Computed values

tetragonal MoB (I4₁/amd, tetragonal) by PBEsol → ρ(300 K) 13.2 μΩ-cm; vs expt.: resistivity 45 μΩ cm (α, tetragonal)
orthorhombic WMoSi₄ (Cmmm, orthorhombic), fixed MoWGe₄ cell by r²SCAN+SOC → average DOS within approximately ±0.2 eV of the Fermi level 0.084 states/eV per atom
tetragonal GaZrSc₂C (P4/mmm, tetragonal) by PET-OMat-S (machine-learned potential) → frequency of the lowest Γ-point optical mode (negative values denote imaginary frequencies) 129.9 cm⁻¹
tetragonal AlB₂N₃ (I4̄m2, tetragonal) by r2SCAN → frequency of the lowest Γ-point optical mode (negative values denote imaginary frequencies) 347.3 cm⁻¹, orientation-averaged phonon thermal conductivity at 300 K 180.5 W m-1 K-1, in-plane (⊥ c) lattice thermal conductivity at 300 K 208.8 W m-1 K-1, average lattice thermal conductivity of the isotopically pure crystal at 300 K 194.1 W m-1 K-1
orthorhombic CuPtSc (Cmcm, orthorhombic) by r²SCAN+rVV10 → computed energy band gap 0.00 eV
hexagonal BaBr₂, -3% strain applied along the [11̄00] axis by r2SCAN → E(ε) − E(0) 3.119 meV atom⁻¹, σ (uniaxial, tension positive) -0.966 GPa
monoclinic Zn₆S₃Te₂Se (C2, monoclinic) by PBEsol → effective mass of electrons 0.13 m_e
GeSeSO8 (Cm) by LDA → atomic volume 12.8 Å^3/atom
cubic AlCu₂Ir (F4̄3m, cubic) by SevenNet-0 (machine-learned potential) → frequency of the lowest Γ-point optical mode (negative values denote imaginary frequencies) 130.7 cm⁻¹
MgNi4Sb (F-43m) by AM05 → average DOS within approximately ±0.2 eV of the Fermi level 0.923 states/eV per atom
hexagonal GaPtHf (P6̄m2, hexagonal) by HSE06 (remark: without LO-TO splitting) → highest Γ-point phonon frequency 238 cm⁻¹
cubic CuNi (Pm3̄m, cubic) by HISS → atomic volume 11.6 Å^3/atom
AlTa₂C MAX phase (P6₃/mmc, hexagonal), (112̄0) biaxial strain, ε = -2% by HSE06 → computed energy band gap 0.00 eV; vs expt.: unstrained AlTa2C (211 MAX phase, P63/mmc): band gap 0 eV (a metal, no gap)
HfTa2WC4 (Pmm2) by r²SCAN-L → formation energy per atom -0.58 eV atom⁻¹
2H-SiC (P6₃mc, hexagonal), (112̄0) biaxial strain, ε = +2.4% by r2SCAN → a 3.126 Å, c-axis lattice parameter 5.169 Å, ρ_calc 3.089 g/cc, ⟨d_NN⟩ 1.898 Å, shortest bond length from Si to its first coordination sphere 1.898 Å, first-shell Si bond distance (max.) 1.938 Å; vs expt.: unstrained SiC (2H wurtzite, P63mc): density 3.2 g/cm³ (single crystal, X-ray density, X-ray diffraction); unstrained SiC (α, hexagonal, P63mc): a = 3.082, c = 5.039 Å
cubic Ir₇Fe (Fm3̄m, cubic) by PBEsol+SOC (remark: not the ground state) → average DOS within approximately ±0.2 eV of the Fermi level 1.045 states/eV per atom, maximum site-projected spin moment 2.746 μB, maximum absolute site-resolved orbital moment m_orb 0.111 μB
monoclinic Al₂Ag₂STeSe₂ (C2, monoclinic), (001) biaxial strain, ε = +0.5% by r2SCAN → first-shell Ag bond distance (max.) 2.787 Å, strain perpendicular to the (001) plane -0.608 %
orthorhombic WZrO₄ (Cmmm, orthorhombic) by OFR2 → computed energy band gap 0.00 eV
rhombohedral Zn₂Mg₂CdSe₅ (R3m, rhombohedral) by PBEsol → formation energy per atom -0.85 eV atom⁻¹
hexagonal AlPt₅ (P6̄2m, hexagonal) by PBEsol → atomic volume 14.8 Å^3/atom
rhombohedral Cu₄BaP₂ (R3̄m, rhombohedral) by MACE-MPA-0 (machine-learned potential) → C44 37.59 GPa, ν_H 0.337, isotropic aggregate V_P 4.424 km/s, transverse sound velocity v_t of the polycrystalline aggregate 2.194 km/s, Debye temperature (elastic) 285.2 K
tetragonal PbCdAgNaO₄ (I4̄, tetragonal) by PBEsol (remark: without LO-TO splitting) → highest Γ-point phonon frequency 513 cm⁻¹
monoclinic TiPbO₃ (P2₁/m, monoclinic) by r2SCAN → a 6.200 Å, lattice parameter b 3.840 Å, c-axis lattice parameter 6.677 Å, ρ_calc 6.589 g/cc, ⟨d_NN⟩ 1.915 Å, cell angle beta (conventional cell) 106.1 °; vs expt.: TiPbO3 (P4mm): density 7.9 g/cm³ (single crystal)
rhombohedral VTa₂HfC₃ (R3m, rhombohedral) by PBEsol → atomic volume 11.9 Å^3/atom
hexagonal GaTiB (P6̄m2, hexagonal), (0001) biaxial strain, ε = +0.5% by OFR2 → atomic volume 12.2 Å^3/atom
trigonal ZrMgTeO₆ (P312, trigonal), (112̄0) biaxial strain, ε = +3% by PET-MAD-S 1.6+D3(BJ) (machine-learned potential) (remark: without LO-TO splitting) → highest Γ-point phonon frequency 671 cm⁻¹
NiAs-type ScTe, +1% strain applied along the [11̄00] axis by v2-sregTM → average DOS within approximately ±0.2 eV of the Fermi level 0.828 states/eV per atom
rhombohedral Zn₂HgCdS₄ (R3m, rhombohedral), -1.5% strain applied along the [112̄0] axis by LDA → atomic volume 21.4 Å^3/atom
Ga3AlP2N2 (Pm) by HSE06 → formation energy per atom -0.49 eV atom⁻¹
cubic Ba₂Ge (Fm3̄m, cubic) by r2SCAN → ρ_calc 4.484 g/cc, ⟨d_NN⟩ 3.469 Å, a 8.012 Å, mean Ba-site bond distance (CN = 4) 3.469 Å
tetragonal AuK₂Cs₂Cl₃ (P4/mmm, tetragonal) by PBEsol → hole effective mass (harmonic mean over directions) 0.822 m_e, Voigt–Reuss–Hill shear modulus 6.94 GPa, E_VRH 17.95 GPa, max. Γ phonon freq. (computed cell) 135.7 cm⁻¹, ΔE_mix vs. Pm3̄m K₄AuCl₃ and Pm3̄m Cs₄AuCl₃ 28.33 meV atom⁻¹, ν_H 0.294
orthorhombic IrRu₅Ti₂ (Amm2, orthorhombic) by HSEsol → average DOS within approximately ±0.2 eV of the Fermi level 0.659 states/eV per atom